First-principles data

SrCu4As2 [R-3m], (0001) surface, ending in Cu over Cu and As
functional: DFT-r2SCAN
outer atoms move out from slab middle (Cu): -0.43 Å

V3C2 [R-3c], (01-12) surface, ending in V over C
functional: DFT-r2SCAN
outer atoms move out from slab middle (V): -0.20 Å

Tutton's salt Cs2Fe(SO4)2·6H2O, (010) slab, top layer O, then OH
functional: r²SCAN+U
outer atoms move out from slab middle (O): -0.02 Å

Rh3DyB2 [No. 191], (11-21) slab, top layer half a plane of Rh, then DyRh2B2
functional: DFT-r2SCAN
outer atoms move out from slab middle (Rh): -0.34 Å

Ag6CoF12 [R-3], (0001) surface, ending in 3 F over 3 F and 3 Ag
functional: DFT-r2SCAN
outer atoms move out from slab middle (F): -0.11 Å

LaF3 (lanthanum trifluoride) [No. 185], (10-10) slab, top layer F, then LaF, F and LaF3
functional: DFT-r2SCAN
outer atoms move out from slab middle (F): 0.50 Å

monoclinic praseodymium aluminium borate, (10-2) slab, top layer O (out of 3 O), then half a plane of B4O6, 2 O (out of 3 O) and PrAl3
functional: DFT-r2SCAN
outer atoms move out from slab middle (O): 0.01 Å

MoSeS (molybdenum sulfoselenide) [No. 164], (0001) slab, top layer Se, then Mo
functional: r²SCAN+rVV10
outer atoms move out from slab middle (Se): 0.01 Å

C54 Al2Ru, (111) slab, top layer Al, then Al and Ru
functional: DFT-r2SCAN
outer atoms move out from slab middle (Al): -0.17 Å

BaPd3Sn2 [P6mm], (10-10) surface, ending in half a plane of BaPd over Sn
functional: DFT-r2SCAN
outer atoms move out from slab middle (Pd): -0.34 Å
outer atoms move out from slab middle (Ba): -0.14 Å

BiEu2S4 [No. 62], (001) slab, top layer S, then S and Eu
functional: DFT-r2SCAN
outer atoms move out from slab middle (S): 0.03 Å

GaInPd4La2 [No. 164], (10-12) slab, top layer Pd, then LaPd
functional: DFT-r2SCAN
outer atoms move out from slab middle (Pd): -0.39 Å

Mn5Ge2 [No. 72], (110) slab, top layer Mn, then Ge
functional: DFT-r2SCAN
outer atoms move out from slab middle (Mn): -0.03 Å

Bi4O7 [No. 2], (110) slab, top layer Bi, then O
functional: DFT-r2SCAN
outer atoms move out from slab middle (Bi): -0.24 Å

ZnAg7F12 [No. 148], (10-11) slab, top layer half a plane of Ag, then F
functional: DFT-r2SCAN
outer atoms move out from slab middle (Ag): -0.11 Å

Mg4B6O13 [I-43m], (110) surface, ending in half a plane of B over 2 O
functional: DFT-r2SCAN
outer atoms move out from slab middle (B): -0.44 Å

NbCuF6 [No. 225], (100) slab, top layer F, then CuNbF4
functional: DFT-r2SCAN
outer atoms move out from slab middle (F): 0.08 Å

NiPSe3 [C2/m], (130) surface, ending in 2 Se over Se
functional: r²SCAN+rVV10
outer atoms move out from slab middle (Se): 0.00 Å

Mg2CoH5 [P4/nmm], (100) surface, ending in 2 H over Mg2CoH
functional: DFT-r2SCAN
outer atoms move out from slab middle (H): -0.10 Å

UPS [No. 129], (001) slab, top layer S, then U
functional: DFT-r2SCAN
outer atoms move out from slab middle (S): 0.06 Å

Cs2RbCoC6N6 [No. 14], (001) slab, top layer half a plane of Cs2N2, then C
functional: DFT-r2SCAN
outer atoms move out from slab middle (Cs): -0.45 Å
outer atoms move out from slab middle (N): 0.03 Å

CuDySb2 [No. 129], (100) slab, top layer CuDySb2, then CuDySb2
functional: DFT-r2SCAN
outer atoms move out from slab middle (Dy): -0.30 Å
outer atoms move out from slab middle (Cu): -0.52 Å
outer atoms move out from slab middle (Sb): 0.28 Å

pyrite-type magnesium dioxide, (110) slab, top layer O, then Mg2O2
functional: DFT-r2SCAN
outer atoms move out from slab middle (O): 0.00 Å

C6H12CaMnO12 [No. 15], (31-1) slab, top layer H (out of CH4O), then H, HO (out of HO2), half a plane of H2O2, O (out of HO2), CH3O (out of CH4O) and O
functional: r²SCAN+U+rVV10
outer atoms move out from slab middle (H): 0.02 Å

Ni4GdP2 [No. 136], (211) slab, top layer Ni, then NiP
functional: DFT-r2SCAN
outer atoms move out from slab middle (Ni): -0.27 Å

BiZnSr2P [No. 11], (100) slab, top layer P, then Sr
functional: r²SCAN+rVV10
outer atoms move out from slab middle (P): 0.12 Å

UFeSr2O6 [No. 14], (10-1) slab, top layer O, then O
functional: r²SCAN+U
outer atoms move out from slab middle (O): -0.32 Å

alpha-ZnP2 [P43212], (001) surface, ending in Zn over P
functional: DFT-r2SCAN
outer atoms move out from slab middle (Zn): -0.40 Å

Cu3SbSe4 [I-42m], (102) surface, ending in Se over Cu3SbSe2
functional: DFT-r2SCAN
outer atoms move out from slab middle (Se): -0.14 Å

BiSr3O6 [No. 14], (10-1) slab, top layer O, then O and O
functional: DFT-r2SCAN
outer atoms move out from slab middle (O): -0.57 Å

In3Ir [No. 62], (011) slab, top layer In, then In and Ir
functional: DFT-r2SCAN
outer atoms move out from slab middle (In): 0.00 Å

CdMgTeSe [No. 160], (11-20) slab, top layer CdMgTeSe, then CdMgTeSe
functional: r²SCAN+rVV10
outer atoms move out from slab middle (Mg): -0.71 Å
outer atoms move out from slab middle (Cd): -0.40 Å
outer atoms move out from slab middle (Te): 0.49 Å
outer atoms move out from slab middle (Se): -0.18 Å